Within DD-PBE0 on HSE06 geometries, a complex of N at the O position and N at the O position in monoclinic HfO2 (charge -1, spin 1/2, on the O site with 4 Hf at a mean 2.20 Å and the O site with 4 Hf at a mean 2.20 Å, about Ci symmetry, nucleus: Hf with 6 O at 2.04 to 2.26 Å and 1 N at 2.17 Å, 2.17 Å from the atom with the most spin, mean of 2 alike) (remark: this charge is never the stable one; the isotropic part lacks core polarization) is found to have an isotropic ¹⁷⁷Hf hyperfine coupling a of 11.6 MHz and an axial ¹⁷⁷Hf hyperfine coupling b (A∥ = a + 2b) of 2.20 MHz.